Calculated properties

formula; space group; case; functional; remark; result
Ag; Fm-3m; freestanding nanowire (growth direction [110], diameter 0.78 nm), 8 atoms per repeat, 300 K, current along the wire; PBEsol on rescaled r²SCAN geometries; not checked against measurements; "conductance in the ballistic limit 5.98 G₀; ballistic conductance normalised to cross-sectional area 0.998 ×10¹⁵ S/m²; (G_bal/A)/(G_bal/A)_bulk 1.08; relative conductivity σ/σ_bulk (constant-τ approximation, same τ for both) 1.03"
Pt(111) (clean surface); -; "MoCl5 adsorbed on a full inhibitor layer of aniline (bound by aniline → aniline*; 1.8 per nm²), 1.67 nm² cell"; transition-state theory on r²SCAN+rVV10; "not checked against measurements; with estimated vibrations"; "Arrhenius activation energy of molecular desorption at 400 °C 2.37 eV; log10(ν_des / s⁻¹) for desorption of the intact molecule at 400 °C 18.2; decadic logarithm of the molecular desorption rate constant in s⁻¹ at 250 °C -4.7; decadic logarithm of the molecular desorption rate constant in s⁻¹ at 400 °C 0.4; decadic logarithm of the molecular desorption rate constant in s⁻¹ at 550 °C 3.6"
MgO; Fm-3m; Ag interstitial defect (Agᵢ), with the pure elements as reservoirs; rev-vdW-DF2 with HSE06 band edges; "a lower state may be missing; not checked against measurements"; "ΔHf (EF = E_VBM + Eg/2) 9.94 eV; preferred defect charge q with the electron chemical potential at mid-gap 1 e"
HfO₄Zr; Pc; complex of a missing Zr atom and a missing O atom (v_Zr–v_O), polar orthorhombic phase, Hf and Zr in alternate (001) planes, charge -1, spin 1/2, on the O site with 1 Hf and 2 Zr at a mean 2.11 Å, about C1 symmetry, nucleus: O with 2 Hf at 2.04 to 2.14 Å and 1 Zr at 2.07 Å, 2.73 Å from the atom with the most spin; PBEsol on HSE06 geometries; this charge is never the stable one; "isotropic hyperfine parameter a for ¹⁷O -3.13 MHz; ¹⁷O axial hyperfine parameter b with A∥ = a + 2b -4.23 MHz; eQV_zz/h at the ¹⁷O nucleus 1.83 MHz; Voronoi spin population of the atom 0.025 electrons"
Cu at the Σ5 (310)[001] symmetric tilt grain boundary in bcc Mo; -; 1.27 solute atoms per nm²; DFT (r2SCAN); this method missed its lab check; E_seg at the most stable site (reference: most stable site in bulk Mo, negative = bound) -0.54 eV
the reaction star-C4* → CCC* + C* on Al-terminated γ-TiAl(110); -; star-C4: three bare carbon atoms around a fourth; rev-vdW-DF2; this method missed its lab check; activation barrier relative to the adsorbed reactant 1.11 eV
dissociative electron capture by gaseous Cu(NH₂)₂ to form the Cu(NH₂)⁻ anion and neutral NH₂; -; -; CCSD(T)//ωB97X-D3(BJ); not checked against measurements; thermochemical reaction threshold ΔE(0 K) 1.95 eV
Si(100)-(2×1), with one H on each dimer atom; -; "C atom (in C5H3F6O2; bonded to H and 2 C) of reacted hexafluoroacetylacetone (enol) (turned into C5H3F6O2 (with H from the slab, on Si)), coverage 0.85 per nm²"; HSE06 ΔSCF on r²SCAN+rVV10 geometries; "its lab check passed, but had no case like this; other products may be lower"; BE(C 1s) relative to E_vac of the surface prior to adsorption (single-line experimental calibration) 289.53 eV
low-density amorphous InGaZnO₄ (5.53 g/cm³); -; "O atom (bonded to 1 In, 1 Ga and 1 Zn; 3.41 Å from the defect) at interstitial H (charge -1; as a hydroxyl; nearest metals Ga at 2.3 Å, Zn at 2.6 Å, In at 2.8 Å, In at 2.8 Å and Zn at 2.9 Å)"; HSE06 on r²SCAN geometries; "such values missed their lab check; a learned potential made the glass; it may ionize in a larger cell; metals trap two of the electrons, and in HSE06 such forms are almost never as stable as charge +1; includes a lasting rearrangement of the glass"; ¹⁷O C_Q 6.20 MHz
(110) MgF₂ surface; -; reaction Mg(NH3)2* + 2 F* → Mg vacancy + MgF2(NH3)2(g) at a top Mg atom (originally bonded to 5 F), 1.58 nm² cell; RPBE//r²SCAN+rVV10; "not checked against measurements; a state may be metastable"; energy change on desorption of the etch product 3.26 eV
Si₂₈B₆P₄O₇₅ model of BPSG with three B and two P for every 14 Si; -; one NH3 molecule, at one cell's lowest site, centred 2.27 Å from the nearest atom of the undisturbed glass, closest contact N to B 1.67 Å; PBE0-D3(BJ) on r²SCAN+rVV10 geometries; "not checked against measurements; the glass is a bond-switching model"; binding energy of the dissolved species in the host (free gas as zero, negative if bound) -0.99 eV
a free-standing (011) film of 8 cation layers cut from polar orthorhombic (Pca21) HfO2; -; polar axis c, with 1 × (NH2⁻ added on the positive face and H⁺ added on the negative face) per 37 Å² cell; r²SCAN+rVV10; not checked against measurements; "effective coordination number in cation layer 1, counted from the positively polarized surface 5.6; effective coordination number in cation layer 2, counted from the positively polarized surface 6.5; effective coordination number in cation layer 3, counted from the positively polarized surface 6.8; effective coordination number in cation layer 4, counted from the positively polarized surface 6.7; effective coordination number in cation layer 5, counted from the positively polarized surface 6.8; effective coordination number in cation layer 6, counted from the positively polarized surface 6.7"
dissociative electron capture by gaseous Re(OH)₂ to form the Re(OH)⁻ anion and neutral OH; -; -; CCSD(T)//ωB97X-D3(BJ); "not checked against measurements; includes a large, rough spin-orbit shift; a ground state's spin is unsure"; thermochemical reaction threshold ΔE(0 K) 3.62 eV
rearranged OH-terminated amorphous Al₂O₃ after adsorption of 7.2 HF/nm²; -; removal of one surface atom as H2O(g), 1.11 nm² cell; HSE06//r²SCAN+rVV10; "not checked against measurements; a rebuilt layer, which a real surface needn't reach; an upper bound; one patch of a glass that a learned potential made"; ΔE_removal at the most favorable site found, with any ligands drawn from the surface 0.61 eV
non-crystalline SiO₂ with 4.1 surface OH groups per square nanometer; -; "Hf(NO3)4 adsorbed on a full inhibitor layer of (dimethylamino)trimethylsilane (bound by SiMe3(NMe2) + H* → SiC3H9* + C2H7N; 2.8 per nm²), 1.45 nm² cell, gas at 10 Pa"; transition-state theory on HSE06-D3(BJ)//r²SCAN+rVV10; "not checked against measurements; one patch of a glass that a learned potential made; the slab has a lower form; with estimated vibrations"; log₁₀ of the equilibrium fractional surface coverage of the undissociated molecule at 250 °C, reactions excluded -8.4
polar orthorhombic (Pca21) Hf0.5Zr0.5O2 with Ba on 6.25% of the cation sites and compensating vacancies on 3.12% of the O sites; -; (111) film at +2% biaxial strain, one quasi-random Hf15Zr15Ba2O62 cell; DFT-LDA; "not checked against measurements; the polar phase is strongly distorted"; "cell parameter a 5.227 Å; b lattice parameter 5.037 Å; c-axis lattice parameter 5.108 Å"